Te on O's site in monoclinic HfO2 (space group P21/c) (in its lowest form at each charge) was studied in DD-r²SCAN (remark: not checked against measurements), where its P_min (q = +2, EF at VBM), lowest principal value of the elastic dipole tensor Pij (P > 0 for expansion) equals 13.1 eV, its intermediate principal component of the defect elastic dipole in charge state +2, Fermi energy at the valence-band maximum, positive for a defect that expands the host equals 20.6 eV and its highest elastic dipole principal value for the defect with charge +2, Fermi level at the top of the valence band (expansion positive) equals 31.8 eV.

an isolated neutral As–Sr atom pair (lowest-lying state found, measured from the free-atom dissociation limit) was studied in scalar-relativistic CCSD(T) (remark: not checked against measurements), where its interaction energy at a separation of 0.9 Å equals 241.8 eV, its interaction energy at a separation of 1 Å equals 160.6 eV, its interaction energy at a separation of 1.1 Å equals 108.1 eV, its interaction energy at a separation of 1.2 Å equals 72.78 eV, its interaction energy at a separation of 1.3 Å equals 49.10 eV and its interaction energy at a separation of 1.4 Å equals 33.29 eV.

Within r2SCAN meta-GGA, an O atom (bonded to 2 In and 1 Ga; 3.46 Å from the defect) at interstitial H (charge -1; as a hydroxyl; nearest metals In at 2.6 Å, Ga at 2.6 Å, In at 2.8 Å, In at 2.8 Å and In at 3.1 Å) in indium gallium oxide (amorphous, 3 In per 1 Ga) (remark: such values missed their lab check; a learned potential made the glass; it may ionize in a larger cell; metals trap two of the electrons, and in HSE06 such forms are almost never as stable as charge +1; includes a lasting rearrangement of the glass) is found to have a ¹⁷O C_Q of 2.73 MHz and an asymmetry parameter of the nuclear quadrupole interaction of 0.21.

Within LAK on r²SCAN geometries, an O atom (bonded to 2 In and 2 Zn; 2.60 Å from the defect) at an O vacancy holding one H (charge +1; as H on metal; the missing O was bonded to 1 In, 1 Ga and 1 Zn; nearest metals In at 1.8 Å, Zn at 2.5 Å, Ga at 2.6 Å, In at 3.2 Å and Zn at 3.4 Å) in amorphous In-Ga-Zn-O (In:Ga:Zn = 1:1:4) (remark: such values missed their lab check; a learned potential made the glass) is found to have a ¹⁷O C_Q of 3.03 MHz.